orthorhombic Zr2Ni5Ir (Pbam)
functional: r²SCAN
nearest-neighbour Zr–Ni distance: 2.62 Å
smallest nickel–nickel separation d_min: 2.64 Å
nearest-neighbour Ni–Ir distance: 2.66 Å

HoFe6Ga6 (Immm)
functional: r²SCAN
smallest iron–iron separation d_min: 2.49 Å
nearest-neighbour Fe–Ga distance: 2.53 Å
nearest-neighbour Ho–Ga distance: 2.84 Å

hexagonal LuNiP (P63/mmc)
functional: r²SCAN
nearest-neighbour Ni–P distance: 2.21 Å
nearest-neighbour Lu–Ni distance: 2.85 Å
nearest-neighbour Lu–P distance: 2.87 Å

monoclinic Tl2MnU2Se6 (C2/m)
functional: r2SCAN+rVV10
nearest-neighbour Mn–Se distance: 2.73 Å
nearest-neighbour U–Se distance: 2.82 Å
nearest-neighbour Tl–Se distance: 3.27 Å

orthorhombic Fr2PdP2 (Cmcm)
functional: r2SCAN+rVV10
smallest phosphorus–phosphorus separation d_min: 2.17 Å
nearest-neighbour Pd–P distance: 2.41 Å
nearest-neighbour Fr–Pd distance: 3.58 Å
nearest-neighbour Fr–P distance: 3.67 Å

orthorhombic Sc2CoNi (Amm2)
functional: r²SCAN
nearest-neighbour Co–Ni distance: 2.38 Å
nearest-neighbour Sc–Ni distance: 2.69 Å
nearest-neighbour Sc–Co distance: 2.70 Å

monoclinic IrSbS (P21/c)
functional: r²SCAN
nearest-neighbour Ir–S distance: 2.43 Å
nearest-neighbour Sb–S distance: 2.54 Å

triclinic RbTl2MnI6 (P1)
functional: r2SCAN+U+rVV10
nearest-neighbour Mn–I distance: 2.79 Å
nearest-neighbour Tl–I distance: 3.12 Å
nearest-neighbour Rb–I distance: 3.61 Å